Q: What does HSE06 hybrid DFT give for a Co1 Mo1 Ni2(1 0 0) slab [I4/mmm] (3.5 Å film) (remark: doubtful: it includes the strain energy of another functional's geometry)?
A: The surface energy is 2.74 J/m².

Q: What does PET-MAD-S 1.6 (machine-learned potential) give for LaPdGeN [P4/nmm]?
A: The lowest optical phonon at the zone centre (negative if imaginary) is 67.94 cm⁻¹.

Task: estimate the PET-MAD-S 1.6 (machine-learned potential) result for Ag5 La4 Sr1 [P4/mmm].
Answer: elastic constant C44 16.31 GPa, Poisson's ratio (Hill average) 0.387, longitudinal speed of sound in a polycrystal 2.939 km/s, transverse speed of sound in a polycrystal 1.264 km/s and elastic Debye temperature 140.3 K

Task: estimate the r2SCAN meta-GGA result for Mo5Pt4 [I4/mmm].
Answer: density of states within about 0.2 eV of the Fermi level 0.763 states/eV per atom

Q: What does PBEsol+D3(BJ) give for a Cl6 La1 Na3(11-20) slab [R-3] (10.5 Å film)?
A: The electron affinity is 2.86 eV.

Task: estimate the HSE06 hybrid DFT result for a (001) thin film of Nb1 O4 Rh1 (about 13 Å thick (on the ordered crystal's own axes), with S for the outermost O).
Answer: electron affinity 5.29 eV

Q: What does MACE-MPA-0 (machine-learned potential) give for a L12 PuPd3(1 1 1) slab [Pm-3m] (9.3 Å film)?
A: The surface energy is 1.18 J/m².

Task: estimate the AM05 result for a Ca3 Cu4 Si2(0 1 0) slab [C2/m] (6.0 Å film) (remark: doubtful: it includes the strain energy of another functional's geometry).
Answer: surface energy 1.33 J/m²